DFT results

## amorphous InGaZnO4 of low density (4.75 g/cm³), Zn atom (bonded to 4 O at 1.89 to 2.09 Å), defect-free, quenched sample 8
LAK on r2SCAN geometries results
remark: such values missed their lab check; a learned potential made the glass
⁶⁷Zn quadrupole coupling constant (C_Q): 25.7 MHz

## Ti at the coincidence interface of Mo(110) with Ti-terminated TiN(111), one solute atom per 0.98 nm², matched at 14:13 surface cells, rotated by 0.8°, TiN strained by 0.2% and -2.7%
DFT (r2SCAN) results
remark: not checked against measurements; an idealized interface, with no sites tried inside the TiN
ΔE_seg for the most stable segregation site, bulk Mo substitutional reference (negative = attractive): 0.16 eV

## individual Ru ad-atom on Ru(0001) whose topmost layer has one in four atoms replaced by Ta
DFT (PBEsol) results
remark: the same calculation in r2SCAN+rVV10 missed its lab check on metal adatoms; functionals disagree on its spin; the added element's arrangement is assumed
E_ads (vs. isolated atom, negative = bound): -6.567 eV

## an O vacancy near the interface of amorphous Al2O3 on amorphous SiO2, 1.2 Å into the amorphous Al2O3 from interface 2, at a site bonded to 2 Al
hybrid DFT (HSE06) results
remark: one site in one model; shallow levels aren't counted; includes a wider rearrangement of the stack; a lower structure may be missing
stable charge state q at E_F = E_V (amorphous Al2O3): 2 e
equilibrium defect charge in the n-type limit, E_F = E_C of amorphous Al2O3: 0.00 e

## the reaction CH2* → CH* + H* on Cu(111)
rev-vdW-DF2 results
remark: this method missed its lab check
activation barrier relative to the adsorbed reactant: 0.94 eV

## gas-phase reaction cyclo[CH(SiI3)CHCHCHCH] → cyclo[CHCHCHCHCHI] + SiI2
r2SCAN+rVV10//PBE0-D3(BJ) results
remark: the same calculation in ωB97M-V missed its lab check on main-group barriers; the saddle lies below the separated products
activation enthalpy of an individual reaction step at 298 K: 226.1 kJ/mol

## clean Si-Co-Si trilayer-terminated CoSi2(111), O atom (in C5O5W; bonded to C; one of 5 alike) of reacted W(CO)6 (split into C5O5W (on Co and Si) and CO (on Co)), surface coverage 0.91 nm⁻²
r2SCAN ΔSCF on r2SCAN+rVV10 geometries results
remark: its lab check passed, but had no case like this; other products may be lower; a charge-transfer final state, so the main line may lie higher
O 1s XPS peak position on a Fermi-referenced binding-energy scale calibrated with one measured line: 532.42 eV

## silicon (100) surface, initially bare with p(2×2) buckled dimers, after adsorption of 6.8 × 10¹⁴ HF molecules/cm², reaction HF(g) → HF(surface, split or whole), 1.18 nm² supercell
r2SCAN+rVV10 results
remark: this method missed its lab check on metals; a rebuilt layer, which a real surface needn't reach
average reaction energy from zero to this coverage: -2.40 eV
mean ΔE_rxn from 5.1 nm⁻² up to this coverage: -1.49 eV

## bond cleavage in MoO2(NH)Cl* yielding MoO2NCl* and H* on the Mo/N-terminated (001) facet of β-phase Mo2N
harmonic transition-state theory on rev-vdW-DF2 results
remark: this method missed its lab check on barriers
log10 of the reverse rate constant in s⁻¹ at 300 °C, per site at unit coverages: 3.8

## dissociation of aqueous [Ge(C2H4NO2)(OH)3(H2O)] into H⁺ and [Ge(C2H4NO2)(OH)4]⁻, ligand, in any protonation state: glycinate
r2SCAN-D4/SMD//B3LYP-D4 with no outer waters and a literature proton hydration energy results
remark: the same calculation in ωB97M-V/SMD missed its lab check; the method's mean absolute error on like measurements is 4.0 log units
acidity constant pK_a at 25 °C: 5.3

## bare NiAl (110) substrate, C atom (bonded to 3 H and Al; one of 2 alike) of intact adsorbed AlMe2(OiPr), surface coverage 1.08 nm⁻²
PBEsol ΔSCF on r2SCAN+rVV10 geometries results
remark: not checked against measurements
ΔBE (C 1s, adsorbate-free surface WF added) vs. C bonded to 3 H and Al in the gas-phase DMAI monomer, AlMe2(OiPr): -1.92 eV

## gas-phase reaction BMe2(acac) → BMe(acac) + Me, acac: acetylacetonato
PBE0-D3(BJ) results
reactant B-C distance to the leaving group: 1.600 angstrom
Σ(Wiberg-Mayer bond orders) to the leaving ligand: 0.95
inverse compliance constant of the breaking bond: 328 N/m
q_Bader(leaving ligand) in the reactant: -0.67 e
ΔE_elec for dissociation into unrelaxed fragments: 470 kJ/mol